Crystal & Symmetry & Method & Result \\
\hline
thortveitite-type In2Ge2O7 & C2/m & HSE06 hybrid DFT & n-type Fermi surface complexity factor Nv*K* from HSE06 1; smallest principal electron effective mass (HSE06) 0.27 m_0; me* (HSE06, heaviest direction) 0.30 m_0; assured HSE06 conduction-band complexity factor 1; assured conduction-band density of states effective mass at the HSE06 level 0.28 m_0; minimum vertical separation between the two lowest conduction bands near the CBM (HSE06, up to 5 eV) 4.61 eV \\
hexagonal Zr3GeN2 & No. 194 & r2SCAN meta-GGA & bulk elastic modulus 193 GPa \\
tetragonal AgUF6 & No. 132 & harmonic phonons (r2SCAN+U, with PBEsol+U's Born charges) & lowest phonon frequency at cell-doubling wave vectors (r2SCAN+U, negative if imaginary) 13 cm^-1; r2SCAN+U maximum zone-center phonon frequency without the nonanalytic correction 582 cm^-1; lowest phonon frequency ω_min in r2SCAN+U (negative if imaginary, otherwise set to 0) -33 cm^-1; minimum Γ-point optical phonon frequency using r2SCAN with a Hubbard U correction (imaginary modes negative) -33 cm^-1; maximum phonon frequency ω_max calculated with r²SCAN+U 583 cm^-1 \\
tetragonal Li2Mg3Si2 & No. 105 & r2SCANh & volume per atom 18.4 A^3/atom \\